Calculated properties

AlN in F4̄3m, No. 216, +3% biaxial strain in the (001) plane
functional: PET-OMat-S (machine-learned potential)
strain energy per atom: 16.43 meV/atom
mean biaxial stress (tension positive): 7.884 GPa

MoNbW₂C₂ in Pm, No. 6
functional: HSE06 hybrid DFT
density of states within about 0.2 eV of the Fermi energy: 0.347 states/eV per atom

Sr4SnTe5 in R-3m
functional: r2SCAN+rVV10
computed band gap: 1.74 eV

NiCu₂ in I4/mmm, No. 139
functional: EAM (force field)
V/N: 11.5 Å^3/atom